- W (110), bare, reaction [C4H9S]* + Hf(MeCp)2Me2 → Me* + [C4H9S]Hf(MeCp)2Me (Hf(MeCp)2Me2 = dimethylbis(methylcyclopentadienyl)hafnium) at a full inhibitor layer of butanethiol (bound by BuSH → C4H9S* + ½ H2; 6.1 per nm²), 1.48 nm² cell: rev-vdW-DF2//r2SCAN+rVV10 (remark: not checked against measurements; a structure isn't fully relaxed; an inhibitor lifts off the surface, over an unknown barrier; from a constrained structure, not a true saddle) apparent activation energy relative to the separated reactants 4.77 eV, ΔE‡ (from the adsorbed state) 5.20 eV
- Ru(0001), with a quarter layer of O in hcp hollows (2×2), reaction HfCp(NMe2)3 → Hf(NMe2)3* + C5H5* (HfCp(NMe2)3 = (cyclopentadienyl)tris(dimethylamido)hafnium), 1.01 nm² cell: rev-vdW-DF2//r2SCAN+rVV10 (remark: r2SCAN+rVV10 missed its lab check on barriers; from a constrained structure, not a true saddle) apparent activation energy relative to the separated reactants -1.29 eV
- bare TiN(100), reaction [CH3S]* + Mo(CO)6 → [CH3S]Mo(CO)5* + CO at a full inhibitor layer of methanethiol (bound by MeSH → CH3S* + ½ H2; 6.2 per nm²), 1.78 nm² cell: r2SCAN+rVV10 (remark: not checked against measurements; from a constrained structure, not a true saddle) apparent activation energy relative to the separated reactants 1.27 eV, ΔE‡ (from the adsorbed state) 1.69 eV
- Cu (111), bare, reaction Ru(EtCp)2 → Ru(EtCp)* + EtCp* (Ru(EtCp)2 = bis(ethylcyclopentadienyl)ruthenium) at a full inhibitor layer of butanoic acid (bound by nPrCOOH → C4H7O2* + ½ H2; 6.1 per nm²), 1.48 nm² cell: optB88-vdW//r2SCAN+rVV10 (remark: not checked against measurements; a surface atom is drawn up, over an unknown barrier; from a constrained structure, not a true saddle; the inhibitors move aside, over an unknown barrier) apparent activation energy relative to the separated reactants 3.33 eV, ΔE‡ (from the adsorbed state) 3.99 eV
- a-SiO2 slab with 4.1 surface OH per nm², reaction O-H* + RuCpEt(CO)2 → O-RuEt(CO)2* + CpH (RuCpEt(CO)2 = dicarbonyl(cyclopentadienyl)(ethyl)ruthenium) at a full inhibitor layer of acetic acid (bound by AcOH + OH* → C2H3O2* + H2O; 3.4 per nm²), 1.45 nm² cell: r2SCAN+rVV10 (remark: not checked against measurements; one patch of a glass that a learned potential made; the slab has a lower form) apparent activation energy relative to the separated reactants 1.71 eV, ΔE‡ (from the adsorbed state) 2.44 eV, increase in TS energy caused by the inhibitor, relative to the uninhibited surface, each at its best site 1.21 eV, reaction energy to the adsorbed products, relative to the separated reactants 0.65 eV, ΔE, separated reactants → separated products 0.89 eV
- a-HfO2 slab with 6.7 surface OH per nm², reaction HfCl4 → HfCl3* + Cl* at a full inhibitor layer of methanethiol (bound by MeSH + OH* → CH3S* + H2O; 3.3 per nm²), less one molecule per cell,, 1.19 nm² cell: ωB97M-V//r2SCAN+rVV10 (remark: not checked against measurements; one patch of a glass that a learned potential made) apparent activation energy relative to the separated reactants -1.18 eV, increase in TS energy caused by the inhibitor, relative to the uninhibited surface, each at its best site 1.36 eV, reaction energy to the adsorbed products, relative to the separated reactants -1.86 eV